DFT results

Formula & Symmetry & System & lab value & Functional & Result \\
\hline
titanium tantalum tungsten silicide (TiTaWSi₆) & #3 & uniaxially strained by +1.5% along [001] & - & r2SCAN meta-GGA & lattice parameter along the a axis 4.712 Å; b-axis length 6.482 Å; cell parameter along the c axis 4.786 Å; ρ 7.633 g/cm^3; average nearest-neighbor distance ⟨dNN⟩ 2.532 Å; shortest W–X distance (X in the first shell) 2.562 Å \\
lead tin oxide (PbSnO₂) & #51 & - & - & PBE+D3(BJ) & lattice parameter along the a axis 5.556 Å; b-axis length 5.550 Å; cell parameter along the c axis 4.947 Å; ρ 7.792 g/cm^3; average nearest-neighbor distance ⟨dNN⟩ 2.255 Å \\
scandium gallium aluminum nitride (ScGa₃Al₂N₆) & #8 & uniaxially strained by +0.75% along [100] & - & DFT (PBE) & lattice parameter along the a axis 11.90 Å; b-axis length 3.229 Å; cell parameter along the c axis 7.669 Å; ρ 4.566 g/cm^3; average nearest-neighbor distance ⟨dNN⟩ 1.941 Å; shortest Ga–X distance (X in the first shell) 1.952 Å \\
manganese bromide (MnBr₂) & #12 & - & MnBr2 (CdI2 type, P-3m1): density 4.385 g/cm³ (298 K, pycnometry in toluene) & rev-vdW-DF2 & lattice parameter along the a axis 6.625 Å; b-axis length 3.824 Å; cell parameter along the c axis 6.208 Å; ρ 4.535 g/cm^3; average nearest-neighbor distance ⟨dNN⟩ 2.674 Å; lattice angle β of the conventional cell 90.24 degrees \\
MgGePBi & #160 & at 4 GPa & - & DFT (PBE) & lattice parameter along the a axis 3.508 Å; cell parameter along the c axis 27.26 Å; ρ 5.776 g/cm^3; average nearest-neighbor distance ⟨dNN⟩ 2.553 Å; shortest Mg–X distance (X in the first shell) 2.498 Å; distance from Mg to its farthest first-shell neighbor 2.498 Å \\
Cu2InGaSe4 & I-4 & - & - & DFT (PBE) & lattice parameter along the a axis 5.775 Å; cell parameter along the c axis 11.56 Å; ρ 5.404 g/cm^3; average nearest-neighbor distance ⟨dNN⟩ 2.471 Å; shortest Se–X distance (X in the first shell) 2.438 Å; distance from Se to its farthest first-shell neighbor 2.641 Å \\
titanium zinc antimonide (Ti₆ZnSb) & #187 & at 7.5 GPa & - & r2SCAN meta-GGA & lattice parameter along the a axis 5.665 Å; cell parameter along the c axis 4.623 Å; ρ 6.130 g/cm^3; average nearest-neighbor distance ⟨dNN⟩ 2.821 Å; mean Zn-site bond distance (CN = 12) 2.828 Å \\
Ni3PdSi4 & Pm & +2.4% uniaxial strain along [010] & - & DFT (PBEsol) & lattice parameter along the a axis 5.165 Å; b-axis length 3.475 Å; cell parameter along the c axis 5.608 Å; ρ 6.515 g/cm^3; average nearest-neighbor distance ⟨dNN⟩ 2.299 Å; shortest Si–X distance (X in the first shell) 2.237 Å \\
MoFe intermetallic & #67 & uniaxially strained by +2% along [100] & unstrained MoFe (P42/mnm): density 9 g/cm³ & DFT (PBEsol) & lattice parameter along the a axis 3.165 Å; b-axis length 4.142 Å; cell parameter along the c axis 8.138 Å; ρ 9.451 g/cm^3; average nearest-neighbor distance ⟨dNN⟩ 2.489 Å; shortest Mo–X distance (X in the first shell) 2.569 Å \\
Nb₂CN & #74 & uniaxially strained by -0.5% along [100] & - & DFT (PBE) & lattice parameter along the a axis 4.407 Å; b-axis length 4.457 Å; cell parameter along the c axis 17.96 Å; ρ 7.976 g/cm^3; average nearest-neighbor distance ⟨dNN⟩ 2.190 Å; shortest C–X distance (X in the first shell) 2.172 Å \\
Cd₂HgS₂Se & #156 & at 2 GPa & - & DFT (PBE) & lattice parameter along the a axis 4.223 Å; cell parameter along the c axis 20.68 Å; ρ 5.910 g/cm^3; average nearest-neighbor distance ⟨dNN⟩ 2.575 Å; shortest Se–X distance (X in the first shell) 2.624 Å; distance from Se to its farthest first-shell neighbor 2.656 Å \\
Sn₂PtS₅Se & #156 & uniaxially strained by +1% along [0001] & - & PBE+D3(BJ) & lattice parameter along the a axis 3.656 Å; cell parameter along the c axis 16.59 Å; ρ 5.810 g/cm^3; average nearest-neighbor distance ⟨dNN⟩ 2.535 Å; shortest Sn–X distance (X in the first shell) 2.577 Å; distance from Sn to its farthest first-shell neighbor 2.675 Å \\
scandium copper indium oxide (ScCu₃In₂O₆) & #12 & (001) biaxial strain, ε = -0.8% & - & DFT (PBEsol) & lattice parameter along the a axis 5.639 Å; b-axis length 9.769 Å; cell parameter along the c axis 6.063 Å; ρ 5.869 g/cm^3; average nearest-neighbor distance ⟨dNN⟩ 1.906 Å; shortest O–X distance (X in the first shell) 1.822 Å \\
ordered GaAs₀.₅P₀.₅ & #8 & uniaxially strained by +1% along [001] & - & DFT (PBEsol) & lattice parameter along the a axis 6.758 Å; b-axis length 11.71 Å; cell parameter along the c axis 6.505 Å; ρ 4.750 g/cm^3; average nearest-neighbor distance ⟨dNN⟩ 2.379 Å; shortest P–X distance (X in the first shell) 2.347 Å \\
manganese copper boride (MnCuB₈) & #12 & at 1.5 GPa & - & DFT (PBEsol) & lattice parameter along the a axis 7.084 Å; b-axis length 2.979 Å; cell parameter along the c axis 7.284 Å; ρ 4.446 g/cm^3; average nearest-neighbor distance ⟨dNN⟩ 1.765 Å; shortest Cu–X distance (X in the first shell) 2.030 Å \\
barium hafnium zirconium oxide (Ba₃HfZr₂O₉) & #65 & (001) biaxial strain, ε = -3% & - & DFT (PBEsol) & lattice parameter along the a axis 5.732 Å; b-axis length 17.20 Å; cell parameter along the c axis 4.249 Å; ρ 7.271 g/cm^3; average nearest-neighbor distance ⟨dNN⟩ 2.211 Å; shortest O–X distance (X in the first shell) 2.015 Å \\